GGA-PBEsol gives cubic ZrPtCuAl (space group F-43m, No. 216) a minimum optical phonon frequency ω_min at the Γ point (imaginary modes negative) of 91.65 1/cm.
r²SCAN predicts that rhombohedral Ca4Ag2Ga (space group R-3m, No. 166) has a volume per atom of 28.0 Å3/atom.
HSE gives a thin (10-10)-oriented layer of MgCu3Zn2 (about 11 Å thick, with Ag for the outermost Cu) a work function of 4.10 eV.
LDA predicts that N at the O position (site 1 of 3) in orthorhombic MgO (space group Ibam, No. 72) (1 in 24) has a net spin magnetization integrated over the cell of 1 Bohr magnetons and a largest single-site spin moment (m_max) of 0.686 Bohr magnetons.
optB86b-vdW predicts that Pb substituting for Tl (site 1 of 2) in CsRbTl2I4 (space group P2/m) (1 in 8) (remark: doubtful: it includes the strain energy of another functional's geometry) has a ΔE_sub of 1.57 eV.
r²SCAN gives a (1 1 0) slab of cubic HfPdAgIn (space group F-43m, No. 216) (4.7 Å film) an average DOS within approximately ±0.2 eV of the Fermi level of 0.632 states/eV per atom.
r²SCAN gives a (1 1 0) slab of cubic CrMn2Si (space group Fm-3m, No. 225) (9.8 Å film) (remark: doubtful) a work function of 4.87 eV.
B3LYP predicts that monoclinic LiInSi2O6 (space group C2/c, No. 15) has a calculated maximum gap around the Fermi energy of 6.007 eV and a calculated HOMO-LUMO energy gap ΔEHL of 6.007 eV.
HSEsol predicts that tetragonal LaRhSb2 (space group P4/nmm, No. 129) has an average DOS within approximately ±0.2 eV of the Fermi level of 0.538 states/eV per atom.
r²SCAN predicts that a neutral vacant Zn site (site 1 of 3) in rhombohedral Cd3HgZn3S7 (space group R3m, No. 160) (42-atom cell, from the pure elements) has a defect formation enthalpy ΔHf of 4.49 eV.
LDA gives N at the O position in trigonal K2SO3 (space group P-3m1, No. 164) (1 in 18) (remark: doubtful: it includes the strain energy of another functional's geometry) a ΔE_sub of 4.37 eV.
r²SCAN predicts that Cu at the Ag position in orthorhombic Cs4Au3Ag (space group Pmm2, No. 25) (1 in 4) has a calculated HOMO-LUMO energy gap ΔEHL of 0.000 eV.
HSE predicts that Cu at the Ag position (10-fold site) in triclinic SrAg8Ga4 (space group P-1, No. 2) (1 in 16) has an average DOS within approximately ±0.4 eV of the Fermi level of 0.261 states/eV per atom.
GGA-PBEsol predicts that a neutral vacant O site (site 2 of 8) in triclinic Cd4Sn5GeO16 (space group P-1, No. 2) (52-atom cell, from the pure elements) (remark: doubtful: the cell isn't fully relaxed) has a defect formation enthalpy ΔHf of 3.35 eV.
HSE predicts that tetragonal VCr5Pd2 (space group P-4m2, No. 115) (remark: doubtful: this method may have relaxed the cell to another structure than the given one) has an average DOS within approximately ±0.4 eV of the Fermi level of 0.611 states/eV per atom and a formation energy referenced to the Pm-3n phases of V3Pd and Cr3Pd of -61.08 meV atom⁻¹.
GGA-PBEsol predicts that a (11-20) slab of rhombohedral Ru3RhCo3 (space group R3m, No. 160) (6.5 Å film) has a work function of 4.58 eV.
PET-MAD-S 1.6 (machine-learned potential) gives a neutral N vacancy in Ti3InN (space group Cmmm) (30-atom cell, from the pure elements) a defect formation enthalpy ΔHf of 5.02 eV.
GGA-PBEsol gives a neutral P vacancy in MnVP2O8F2 (space group P-1) (28-atom cell) a net spin magnetization integrated over the cell of 3 Bohr magnetons and a largest single-site spin moment (m_max) of 1.341 Bohr magnetons.
r²SCAN gives a neutral W-on-Pd antisite (site 3 of 5) in WMnPd14 (space group P4/mmm) (32-atom cell) a mean radial displacement of the defect's first coordination shell (positive outward) of -0.049 Å and a maximum host-atom displacement of 0.089 Å.
r²SCAN+rVV10 gives the (110) surface of Cs2CrF6 (space group Fm-3m) (6.3 Å film) an electron affinity χ of 5.62 eV.
HISS predicts that a (1 0 0) slab of triclinic MgTiO3 (space group P-1, No. 2) (10.0 Å film) has a calculated electronic band gap of 6.01 eV. Experiment gives bulk MgTiO3 (geikielite, R-3) a band gap of 3.7 eV.
HSE predicts that trigonal SrLaAg2Ge2 (space group P-3m1, No. 164) has an average DOS within approximately ±0.4 eV of the Fermi level of 0.511 states/eV per atom.
r²SCAN gives a neutral Ta-on-Pt antisite (next to 8 Pt and 4 V) in TaVPt6 (space group P4/mmm) (32-atom cell) a mean radial displacement of the defect's first coordination shell (positive outward) of 0.001 Å and a maximum host-atom displacement of 0.054 Å.
EV93 predicts that the (110) surface of V5Cr4Zn (space group P4/mmm) (8.2 Å film) has a work function of 4.29 eV.